DFT results

At the r2SCAN+rVV10 level, vanadium substituting for Al in B2 cobalt aluminide (substitution level 1/16) shows a near-Fermi-level density of states (DOS, window half-width ≈ 0.4 eV) of 0.602 states/eV per atom.

At the HSE06 level, W substituting for Sc in scandium monosulfide [P63/mmc, No. 194] (substitution level 1/16) shows a near-Fermi-level density of states (DOS, window half-width ≈ 0.4 eV) of 0.352 states/eV per atom.